Formula; Symmetry; System; Method; Result
NaMgHf3N5; Cm, monoclinic; -; r2SCAN; volume 11.6 Å³ per atom
KCo4O8; I4/m, tetragonal; double counting: following, bands: r2scan, kelvin: 600; r2SCAN+DMFT at 600 K, paramagnetic; "paramagnet's gap by DMFT 0.0 eV; lasting local moment by DMFT 0.45 μB; instantaneous local moment by DMFT 1.37 μB"
Fe(CH6N3)2(SO4)2F; C2/c, monoclinic; -; derived from the RPA on the spins' coupling (on r2SCAN+U's orbitals); lead of the best antiparallel order over parallel spins by the RPA 27 meV per magnetic atom
Y2C3Sb; P21/c; -; r2SCAN+rVV10; net moment 0.00 μB per atom
HfTa2W2B4C3; P-6m2; (10-13) surface; PBEsol; surface energy 3.35 J/m²
LiLaSe2; R-3m, rhombohedral; -; HSEsol; calculated band gap 2.27 eV
LuNiGa2S5; Pc, monoclinic; -; r2SCAN+rVV10; net moment 0.00 μB per atom
ordered Ge0.5Si0.5O2; I-4, tetragonal; -; HSE06; calculated least direct gap 6.87 eV
MgS; P63/m, hexagonal; -; r2SCAN; "shear modulus 17 GPa; Young's modulus 45 GPa"
CuAlSi2N4; I-4, tetragonal; -; r2SCAN; bulk modulus 236 GPa
AlWO5; P-3, trigonal; -; r2SCAN+rVV10; energy of formation -2.47 eV per atom
Zn3TeSe2O4; P1, triclinic; -; r2SCAN+rVV10; volume 17.1 Å³ per atom